Computed values

HISS gives N on the Si site in beta-N4Si3 (total magnetic moment 1 μB for q = -2 and 0 μB for q = -3) (remark: such barriers missed their lab check, and real ones can be far lower) a classical capture barrier from the configuration-coordinate curves (electron capture at charge -2) of 0.05 eV, a Marcus capture barrier (electron capture at charge -2) of 0.00 eV and a Marcus capture barrier (hole capture at charge -3) of 0.76 eV.
r²SCAN predicts that substitutional Ge on the N site in hexagonal GaN (total spin moment of 0 μB in the +5 charge state and 1 μB in the +4 charge state, with a metastable structure in the +5 charge state) (remark: it has rearranged away from the named sites; the same atoms are lower as another defect; one charge is never the lowest (negative U); an unsure charge correction; one charge would lose its carrier to a band; such barriers missed their lab check, and real ones can be far lower) has a classical capture barrier from the configuration-coordinate curves (hole capture at charge +4) of 0.61 eV and a Marcus capture barrier (hole capture at charge +4) of 0.61 eV.
r²SCAN gives the S–vacancy pair (S(Si)–v(Si)) in diamond cubic Si (total magnetic moment 1 μB for q = +1 and 0 μB for q = 0) (remark: the spin is unsure; a lower electronic state was found; the carrier changes its orbital on the way; from an extrapolated curve; such barriers missed their lab check, and real ones can be far lower) a classical capture barrier from the configuration-coordinate curves (electron capture at charge +1) of 0.05 eV and a classical capture barrier from the configuration-coordinate curves (hole capture at charge 0) of 0.08 eV.
r²SCAN gives substitutional Zn on the Si site in alpha-quartz O2Si (space group P3221) (total magnetic moment 0 μB for q = 0 and 1 μB for q = -1) (remark: the spin is unsure; a lower electronic state was found; one vibration describes it poorly; from an extrapolated curve; such barriers missed their lab check, and real ones can be far lower) a classical capture barrier from the configuration-coordinate curves (electron capture at charge 0) of 0.02 eV.
HISS gives substitutional Ge on the Zr site in monoclinic O2Zr (total magnetic moment 1 μB for q = +1 and 0 μB for q = 0) (remark: the host also self-traps holes; such barriers missed their lab check, and real ones can be far lower) a classical capture barrier from the configuration-coordinate curves (hole capture at charge 0) of 0.01 eV and a Marcus capture barrier (hole capture at charge 0) of 0.01 eV.
DD-r2SCAN predicts that a Be–vacancy defect pair (Be(Al)–v(Al)) in wurtzite AlN (space group P63mc) (total magnetic moment 1 μB for q = -1 and 0 μB for q = -2) (remark: the spin is unsure; may be a broken-symmetry spin state; the pair isn't bound at some charges; from an extrapolated curve; such barriers missed their lab check, and real ones can be far lower) has a classical capture barrier from the configuration-coordinate curves (hole capture at charge -2) of 2.15 eV.
HISS gives substitutional Tc on the Hf site in monoclinic HfO2 (space group P21/c) (total magnetic moment 2 μB for q = -1 and 1 μB for q = -2) (remark: such barriers missed their lab check, and real ones can be far lower) a classical capture barrier from the configuration-coordinate curves (electron capture at charge -1) of 0.00 eV and a Marcus capture barrier (electron capture at charge -1) of 0.00 eV.
r²SCAN gives interstitial Fe in 4H-CSi (space group P63mc) (total spin moment of 2 μB in the +2 charge state and 3 μB in the +1 charge state, with a metastable structure in the +2 charge state) (remark: a lower electronic state was found; such barriers missed their lab check, and real ones can be far lower) a classical capture barrier from the configuration-coordinate curves (hole capture at charge +1) of 0.05 eV and a Marcus capture barrier (hole capture at charge +1) of 0.05 eV.
HISS gives Hg on Ge's site in diamond-cubic Ge (space group Fd-3m) (net spin 1 μB at charge -1 and 0 μB at charge -2) (remark: such barriers missed their lab check, and real ones can be far lower) a classical capture barrier from the configuration-coordinate curves (electron capture at charge -1) of 0.70 eV, a Marcus capture barrier (electron capture at charge -1) of 1.04 eV and a Marcus capture barrier (hole capture at charge -2) of 0.33 eV.
HSE06 predicts that interstitial O in bixbyite In2O3 (space group Ia-3) (net spin 1 μB at charge +1 and 0 μB at charge 0) (remark: such barriers missed their lab check, and real ones can be far lower) has a classical capture barrier from the configuration-coordinate curves (electron capture at charge +1) of 0.00 eV.
HSE06 predicts that substitutional C on the O site in β-Ga2O3 (O sublattice position coordinated by 3 Ga atoms, mean separation 1.87 Å, total spin magnetization 0 μB (charge state +2), 1 μB (charge state +1), metastable state of the +2 defect) (remark: one charge is never the lowest (negative U); a lower electronic state was found; the host also self-traps holes; such barriers missed their lab check, and real ones can be far lower) has a classical capture barrier from the configuration-coordinate curves (hole capture at charge +1) of 0.00 eV and a Marcus capture barrier (hole capture at charge +1) of 0.00 eV.
r²SCAN gives substitutional Ni on the Ga site in zincblende AsGa (space group F-43m) (total magnetic moment 2 μB for q = -1 and 1 μB for q = -2) (remark: one charge would lose its carrier to a band; from an extrapolated curve; such barriers missed their lab check, and real ones can be far lower) a classical capture barrier from the configuration-coordinate curves (hole capture at charge -2) of 1.69 eV.
r²SCAN predicts that interstitial Mn in zincblende Si0.5Ge0.5 (chemically ordered alloy, total spin moment of 4 μ_B in the +1 charge state and 3 μ_B in the 0 charge state) (remark: the spin is unsure; the carrier changes its orbital on the way; from an extrapolated curve; such barriers missed their lab check, and real ones can be far lower) has a classical capture barrier from the configuration-coordinate curves (electron capture at charge +1) of 0.11 eV and a classical capture barrier from the configuration-coordinate curves (hole capture at charge 0) of 0.79 eV.
r²SCAN predicts that interstitial Ir in sapphire (Al2O3) (total spin moment of 1 μB in the 0 charge state and 0 μB in the -1 charge state, with a metastable structure in the 0 charge state) (remark: one charge is never the lowest (negative U); such barriers missed their lab check, and real ones can be far lower) has a classical capture barrier from the configuration-coordinate curves (electron capture at charge 0) of 0.50 eV, a Marcus capture barrier (electron capture at charge 0) of 0.24 eV and a Marcus capture barrier (hole capture at charge -1) of 1.13 eV.
HSE06 gives Mg on Zn's site next to a vacancy of O in InGaZnO4 (space group P2/m) (with its cations ordered, on the O site with 3 In + 1 Zn neighbours at a mean 2.12 Å, net spin 0 μB at charge +2 and 1 μB at charge +1) (remark: one charge is never the lowest (negative U); the pair isn't bound at some charges; such barriers missed their lab check, and real ones can be far lower) a classical capture barrier from the configuration-coordinate curves (hole capture at charge +1) of 0.78 eV.
r²SCAN gives S on O's site in MgO (space group Fm-3m) (net spin 0 μB at charge +4 and 1 μB at charge +3) (remark: one charge is never the lowest (negative U); the spin is unsure; an unsure charge correction; one vibration describes it poorly; one charge would lose its carrier to a band; from an extrapolated curve; such barriers missed their lab check, and real ones can be far lower) a classical capture barrier from the configuration-coordinate curves (electron capture at charge +4) of 1.30 eV, a Marcus capture barrier (electron capture at charge +4) of 0.51 eV and a Marcus capture barrier (hole capture at charge +3) of 0.97 eV.